[PET-OMat-S (machine-learned potential)] Na2RuF6 (P-31m), Cd substituting for Na, 1 in 6: substitution energy = 2.04 eV
[DFT (PBEsol)] wolframite-type ScNbO4 (P2/c), Hf_{Sc} center, sublattice concentration 1/4: substitution energy = 1.18 eV
[DFT (PBEsol)] Ruddlesden–Popper Sr3Ti2O7 (I4/mmm), Zr substituting for Ti, 1 in 8: substitution energy = 0.01 eV
[DFT (PBEsol)] KBiSeTe (R3m), Cl_{Se} center, sublattice concentration 1/7 (remark: doubtful): substitution energy = -0.49 eV